Calculated properties

| Crystal | Space group | Case | Theory | Remark | Direct multiphonon capture cross-section at 150 K (hole capture at charge 0) [cm²] | Direct multiphonon capture cross-section at 450 K (hole capture at charge 0) [cm²] | Direct multiphonon capture coefficient at 300 K (hole capture at charge 0) [cm³/s] | Activation energy of the capture cross-section near 300 K (hole capture at charge 0) [eV] |
|---|---|---|---|---|---|---|---|---|
| InGaZnO4 | P2/m, #10 | technetium replacing gallium, cation-ordered cell, M = 3 μB at charge +1, M = 4 μB at charge 0 | HSE06 + one-dimensional multiphonon theory | other routes probably dominate; such values missed their lab check badly, and real capture can be far faster | 9.1e-24 | 6.5e-22 | 7.4e-16 | 0.12 |